DFT results

* Ta2VPd9 [P4/mmm]: SevenNet-l3i5 (machine-learned potential) bulk modulus 181 GPa
* In4Ga2Sb3As3 [P-4m2]: SG4 bulk modulus 52 GPa
* L12 YPd3 [Pm-3m]: PET-OMAD-S (machine-learned potential) bulk modulus 137 GPa
* Y3SbO6 [R-3]: MACE-MPA-0 (machine-learned potential) bulk modulus 124 GPa